Computed values

Calculations on triclinic NaLiAs₂S₄ (P1) with DFT-r2SCAN yield an elastic modulus c24 of 0.7 GPa, an elastic modulus c25 of -0.2 GPa, an elastic modulus c26 of 0.4 GPa, an elastic modulus c34 of -0.6 GPa, an elastic modulus c35 of 0.4 GPa and an elastic modulus c36 of 0.1 GPa.

Calculations on tetragonal ScZr₂Cu₃ intermetallic (P4/mmm) with DFT-r2SCAN yield an elastic modulus c11 of 159 GPa, an elastic modulus c12 of 83.7 GPa, an elastic modulus c13 of 95.7 GPa, an elastic modulus c33 of 152 GPa, an elastic modulus c44 of 48.6 GPa and an elastic modulus c66 of 45.5 GPa.